First-principles data

formula  case  theory  remark  result
Br-covered Mo(110) at a coverage of 14.3 Br atoms/nm², starting from the clean surface  0.84 nm^2 surface supercell  rev-vdW-DF2//r2SCAN+rVV10  a rebuilt layer, which a real surface needn't reach; r2SCAN+rVV10 missed its lab check on level shifts  Φ 5.68 eV; change in work function from the unmodified surface 0.90 eV
BH overlayer on Cu(111)  cell cross-section 0.9 nm^2  rev-vdW-DF2  at best metastable in rev-vdW-DF2  Φ at 17.7 adsorbates per nm² 5.30 eV; average net Bader charge on each adsorbate at 17.7 nm^-2 -0.08 e; Φ at 22.2 adsorbates per nm² 5.08 eV; average net Bader charge on each adsorbate at 22.2 nm^-2 -0.06 e